Simulation summary

Within PBEsol, a neutral vacant Ga site (Va_Ga) in In3GaPSb3 (Pmm2) (32-atom supercell, elemental reference states) is found to have a defect formation enthalpy ΔH_f of 2.00 eV.
Sb substituting for Zn (site 1 of 3) in Mg3Zn3S5Se (P3m1) (1 in 12) was studied in RPBE, where its largest on-site spin moment equals 0.550 μB.